Formula; Space group; Case; measured; Method; Result
Al1 Be2 C1 N1; No. 156; -; -; r²SCAN; compression modulus 217 GPa
Hf1 Mn4; No. 87; -; -; r²SCAN; "G 43 GPa; tensile modulus 109 GPa"
BaB2O4; R-3c; -; "BaB2O4 (β, R3): shear modulus 11 GPa; BaB2O4 (phase not stated): bulk modulus 60.6 GPa, Young's modulus 30 GPa"; HSE06; "Heyd–Scuseria–Ernzerhof (HSE06) bulk modulus B 45 GPa; shear modulus (HSE06) 17 GPa; elastic modulus E at the HSE06 level 46 GPa"
F8 Hf1 Si1; No. 29; -; -; r²SCAN+rVV10; formation energy -3.73 eV atom⁻¹
Cr3 Si1 Te4; No. 65; no spin; -; r²SCAN; formation energy 0.27 eV atom⁻¹
Ag1 Co1 Mo1 Si1 V1 Zn1; No. 129; -; -; r²SCAN; calculated energy band gap 0.00 eV
Mn1 Nb1 Si1; No. 62; -; -; r²SCAN; "maximum local moment m_max 2.39 μB; saturation magnetisation μ_0M_s 0.58 T; unsigned degree of spin polarisation at EF 27 %; ferromagnetic stabilization energy relative to the lowest competing magnetic order 41.1 meV per magnetic atom"
Mn1 Se3 Zr1; No. 161; -; -; r²SCAN+rVV10; magnetization M 0.00 Bohr magnetons per atom
Th2BeSi; R3m; -; -; r²SCAN; "mass per unit volume 8.64 g/cm³; E_compound − E_competing phases 135 meV/atom; E_coh per atom 5.47 eV atom⁻¹; DOS at the Fermi level 0.54 per eV per atom"
C1 Ti6 (0001) surface; No. 148; -; -; r²SCAN; WF 4.49 eV
CaSeO4; P2/c; -; -; DD-r²SCANH with spin-orbit coupling; excess of the smallest direct bandgap over the fundamental bandgap at the DD-r2SCANH level 0.00 eV
Mo1 Te5 Ti2 V1; No. 11; -; -; r²SCAN+rVV10; "maximum local moment m_max 2.39 μB; saturation magnetisation μ_0M_s 0.00 T; unsigned degree of spin polarisation at EF 0.00 %; ferromagnetic stabilization energy relative to the lowest competing magnetic order -54 meV per magnetic atom"